Simulation summary

formula	symmetry	case	theory	average distance from each atom to its closest neighbor [angstrom]	extent of the slab's atomic coordinates along the surface normal [angstrom]	separation of the closest pair of atoms [angstrom]
Ag2CdSiSSe3	Cm	(010) surface, 8.2 Å film	DFT-HSE06	2.364	8.180	2.205